Formula & System & Method & Remark & Result \\
\hline
Ta(N(CH3)2)4 adsorbed on TaSi2(10-12) terminated by a plane of Si atoms & - & rev-vdW-DF2 & this method missed its lab check & formation energy referenced to solid Ta and gas-phase CH4, NH3 and H2 4.87 eV \\
one added water molecule (whole or as two hydroxyls) in amorphous In-Ga oxide (In:Ga = 3:1) & at a site beside a void where it rests at charge 0 as two hydroxyls, with O bonded to In at 2.15 Å, In at 2.24 Å, In at 2.39 Å, and O bonded to In at 2.24 Å, In at 2.27 Å, Fermi level at the conduction band minimum, against water vapour & hybrid DFT (HSE06) & a learned potential made the glass; not checked against measurements, and a related check on crystals missed; without dispersion; one site in one model & formation energy in charge state 0 -0.59 eV \\
substitutional nitrogen impurity (N_O) in amorphous InGaZnO4 & at an O site originally bonded to Ga at 1.93 Å, Zn at 1.95 Å, Ga at 1.97 Å, Fermi level at the conduction band minimum, against ½N2 and ½O2 & DD-PBE0 & a learned potential made the glass; not checked against measurements, and a related check on crystals missed; one site in one model; includes a lasting rearrangement of the glass & formation energy in charge state +1 5.79 eV \\
CH2C(CH2)NC(CH2)N adsorbed on δ-Ni2Si(100) (b < a < c setting) with Ni termination & - & r2SCAN+rVV10//rev-vdW-DF2 & the same calculation in rev-vdW-DF2 missed its lab check & formation energy (gas-phase references: CH4, NH3, H2) 6.88 eV \\
SiH2Cl adsorbed on Si-terminated C54-TiSi2(111) precovered with 3.7 N(CH3)2 per nm² & 1.36 nm² cell & RPBE//rev-vdW-DF2 & the same calculation in rev-vdW-DF2 missed its lab check on clean surfaces; the layer rearranges into a higher form than its reference, and a lower one may exist & formation energy (gas-phase references: SiH4, HCl, H2) -0.11 eV; ΔΔE_ads vs. clean surface (positive = weaker binding) 0.57 eV \\
AlH(N(CH3)2) adsorbed on W(110) & - & rev-vdW-DF2 & this method missed its lab check & formation energy referenced to solid Al and gas-phase CH4, NH3 and H2 -0.55 eV \\
RuH2 adsorbed on the Ru (0001) facet & - & rev-vdW-DF2 & this method missed its lab check & formation energy relative to Ru(s) and H2(g) 0.49 eV \\
CHCHC* on I-precovered Rh(111), 4.0 I nm⁻² & periodic surface cell of 1.01 square nanometres & optB88-vdW//rev-vdW-DF2 & the same calculation in rev-vdW-DF2 missed its lab check on clean surfaces & formation energy relative to CH4(g) and H2(g) 3.79 eV; ΔΔE_ads vs. clean surface (positive = weaker binding) 0.57 eV \\